DFT results

r2SCAN run on BaBe13 in Fm-3c finished: plasma frequency = 2.57 eV, rms Fermi velocity = 5.11 ×10⁵ m/s, resistivity times mean free path = 39.6 ×10⁻¹⁶ Ω m²
r2SCAN run on NbRhAs2 in Pnma finished: plasma frequency = 3.10 eV, rms Fermi velocity = 3.71 ×10⁵ m/s, resistivity times mean free path = 21.2 ×10⁻¹⁶ Ω m², lowest plasma frequency = 2.50 eV, highest plasma frequency = 3.38 eV, resistivity times mean free path along best axis = 17.9 ×10⁻¹⁶ Ω m²
r2SCAN run on Sr2Au4ZnIn3 in P-4m2 finished: plasma frequency = 4.86 eV, rms Fermi velocity = 6.86 ×10⁵ m/s, resistivity times mean free path = 15.2 ×10⁻¹⁶ Ω m², lowest plasma frequency = 4.15 eV, highest plasma frequency = 5.18 eV, resistivity times mean free path along best axis = 12.9 ×10⁻¹⁶ Ω m²
r2SCAN run on Rh5IrPt6 in Immm finished: plasma frequency = 7.05 eV, rms Fermi velocity = 4.13 ×10⁵ m/s, resistivity times mean free path = 4.50 ×10⁻¹⁶ Ω m², lowest plasma frequency = 7.02 eV, highest plasma frequency = 7.07 eV, resistivity times mean free path along best axis = 4.45 ×10⁻¹⁶ Ω m²